Computed values

In6TeSSe4, two-dimensional (2D) nanosheet, uniaxial ΔL/L_0 = +1.6% along the in-plane direction orthogonal to a shortest lattice vector; DFT-PBEsol (remark: doubtful); ionization potential 5.62 eV
InSbSeTe2, sheet, +0.5% biaxial strain in its plane; DFT-PBE (remark: doubtful); ionization potential 5.41 eV
CrOCl, two-dimensional (2D) nanosheet; hybrid DFT (HSE06); ionization potential 7.52 eV
ScTeCl, two-dimensional (2D) nanosheet; hybrid DFT (HSE06); ionization potential 7.51 eV
MoS2, two-dimensional (2D) nanosheet, ε_biax = +1.2% in plane; DFT (LDA); ionization potential 5.94 eV
ZrSSe, two-dimensional (2D) nanosheet, using the SnSSe cell parameters; DFT-PBE (remark: doubtful); ionization potential 5.91 eV
ScSbS3, sheet; DFT-PBEsol (remark: doubtful); ionization potential 6.59 eV
Al4N3Cl3, two-dimensional (2D) nanosheet, using the Ga4N3Cl3 cell parameters; HSE06@PBE (remark: doubtful); ionization potential 7.34 eV